{"compound": "Hf2Mo2CN3", "space_group": "P-6m2", "system": "+3% strain along [11-20], no Poisson relaxation", "method": "PBEsol", "mean distance to the nearest neighbour [Å]": 2.236, "shortest distance from Hf to its first shell of neighbours [Å]": 2.246, "longest distance from Hf to its first shell of neighbours [Å]": 2.272}
{"compound": "beta-AgAlO2", "system": "under 8 GPa", "method": "r²SCAN+D3(BJ)", "enthalpy relative to the I4mm structure [meV/atom]": -794.4}
{"compound": "ordered Al0.75In0.25P", "space_group": "Amm2", "system": "+2.25% strain along [100], no Poisson relaxation", "method": "PBE", "static dielectric constant": 11}
{"compound": "4H-SiC", "system": "input structure: variant 1 in space group P63mc", "method": "GFN1-xTB (tight binding)", "calculated smallest direct gap [eV]": 3.118, "measured": "SiC (3C, F-43m): smallest direct gap 5.8 eV (X5v-X1c critical point transition, assigned with band calculation, reflectivity)"}
{"compound": "Mo9PtCoCu", "space_group": "P4mm", "method": "MACE-MPA-0 (machine-learned potential)", "remark": "without LO-TO splitting", "highest zone-center phonon [cm⁻¹]": 212}
{"compound": "KNbO3", "space_group": "Pm-3m", "method": "PBEsol", "lowest optical phonon at the zone centre (negative if imaginary) [cm⁻¹]": -196.8}
{"compound": "ordered SnSe0.5Te0.5", "system": "two-dimensional crystal, biaxially strained in plane by +1%", "method": "HSE06@PBE", "remark": "doubtful: the k-points may have missed a band edge, or a crossing of bands", "calculated smallest direct gap [eV]": 1.281}
{"compound": "rutile-type CaBr2", "system": "under 2 GPa", "method": "r2SCAN", "change in volume [%]": -5.787}
{"compound": "ordered MgGe0.5Si0.5O3", "space_group": "Cc", "system": "uniaxial strain ∥ [010]: +3.6%", "method": "HSE06@PBE", "calculated band gap [eV]": 5.5}
{"compound": "In3Ga4P7", "space_group": "R3m", "method": "PET-OMat-S (machine-learned potential)", "remark": "without LO-TO splitting", "highest zone-center phonon [cm⁻¹]": 361}
{"compound": "ordered Sn0.5Ge0.5S0.25Se0.75", "space_group": "R-3m", "system": "(0001) plane strained biaxially by +1.6%", "method": "PBEsol", "strain normal to the (0001) plane [%]": -1.506}
{"compound": "B3P2As", "space_group": "Cm", "method": "MACE-MPA-0 (machine-learned potential)", "remark": "without LO-TO splitting", "highest zone-center phonon [cm⁻¹]": 583}